| crystal | system | functional | remark | result |
|---|---|---|---|---|
| gaseous GaBrI | name: bromoiodogallium | B2GP-PLYP-D3(BJ)//ωB97X-D3(BJ) | not checked against measurements | ionisation energy (vertical) 8.43 eV; IP_ad 7.53 eV; EA_adiab 3.08 eV |
| amorphous oxide with a metal composition of In:Ga:Zn = 2:1:1 | In atom (bonded to 5 O; 3.73 Å from the defect) at interstitial H (charge -1; as a hydroxyl; nearest metals Zn at 2.5 Å, Zn at 2.6 Å, Ga at 2.7 Å, In at 2.8 Å and Ga at 3.0 Å) | LAK on r2SCAN geometries | such values missed their lab check, which had only other elements; a learned potential made the glass; the structure isn't a minimum in HSE06; metals trap two of the electrons, and in HSE06 such forms are almost never as stable as charge +1; includes a lasting rearrangement of the glass | C_Q (e²qQ/h) of ¹¹⁵In -244 MHz |
| gas-phase dissociative ionization e⁻ + InBr3(PMe3) → InBr2(PMe3) + Br⁺ + 2 e⁻ | - | PBE0-D3(BJ)//ωB97X-D3(BJ) | not checked against measurements | minimum energy thermochemically required for the reaction at 0 K 15.24 eV |
| Σ3 [1-10] asymmetric tilt grain boundary with (441)/(225) boundary planes in fcc Ag | - | DFT (r2SCAN) | not checked against measurements | W_sep 1.91 J/m² |
| amorphous Si2N2O with 1.7 NH2, 3.4 OH and 3.4 NH per nm² | reaction N-H* + BCl3 → N-BCl2* + HCl, 1.18 nm² cell | optB88-vdW//r2SCAN+rVV10 | r2SCAN+rVV10 missed its lab check on barriers; its edge-sharing tetrahedra may be unusually reactive; one patch of a glass that a learned potential made; the slab has a lower form | transition-state energy relative to the separated reactants -0.80 eV |
| short-circuited SrRuO3(001)/wurtzite AlN(0001)/SrRuO3(001) capacitor with SrO-terminated electrodes | 8 cation planes thick, cubic perovskite SrRuO3 strained to fit the film, abrupt single-domain model, at the interface that the polarization points away from | r2SCAN+rVV10 | not checked against measurements; an electrode reconstructed | interplanar distance from the film's interfacial cation layer to the nearest electrode plane 2.94 Å; corrugation of the electrode plane nearest the film 0.51 Å; areal Bader charge density of the nearer half of the electrode 3.12 e/nm²; mean Bader charge q_Bader of the film's outermost N -2.24 e; maximum height of the film's N atoms above its outermost cation plane 0.60 Å |
| freestanding anatase-phase (I41/amd) TiO2 nanosheet with (112) faces and 6 cation layers | H2O adsorbed on both faces, 4 per 29 Å² on each | HSE06 on r2SCAN+rVV10 geometries | not checked against measurements; some molecules are loosely bound and turn easily; sensitive to the arrangement of H | magnitude of the vacuum-level step across the film 0.00 eV; ionization energy shift with respect to the bare film (referenced to the bulk band edge, average of both faces) -0.88 eV |
| the aqueous cleavage of the Si-O bond of Si(OH)3-OSi(OH)3 (a cluster model of SiO2) by HCl | 3 further explicit waters, etchant at 1 mol/L, its parts already together, associative path | PBE0-D3(BJ)/SMD//B3LYP-D4 | this method missed its lab check | ΔG(separated reactants → reactant complex) at 25 °C -8.5 kJ/mol; first transition-state Gibbs energy referenced to infinitely separated reactants (silicon–chlorine bond formation and 2 hydrogen transfers, 25 °C) 68.3 kJ/mol; Gibbs free energy of the intermediate (adduct) relative to the separated reactants at 25 °C 69.3 kJ/mol; Gibbs energy of the Si–O cleavage transition state (TS2) at 25 °C measured from the reactants at infinite separation 84.0 kJ/mol; Gibbs free energy of the product complex relative to the separated reactants at 25 °C 48.0 kJ/mol |